Computed values

Within r2SCAN + SOC, holes in RbKS (Pnma) is found to have a Seebeck coefficient S at T = 600 K and doping concentration 1e+18 cm⁻³ of 797 μV/K, a Seebeck coefficient S at T = 600 K and doping concentration 1e+19 cm⁻³ of 598 μV/K, a Seebeck coefficient S at T = 600 K and doping concentration 1e+20 cm⁻³ of 402 μV/K and a Seebeck coefficient S at T = 600 K and doping concentration 1e+21 cm⁻³ of 215 μV/K.
Within r2SCAN meta-GGA, rhombohedral VNa₃O₃S (R3c, no. 161) (remark: signs depend on the cell's orientation) is found to have a d33 (SHG) of 5.59 pm/V, a d31 (SHG) of -4.00 pm/V and a d22 (SHG) of -0.77 pm/V.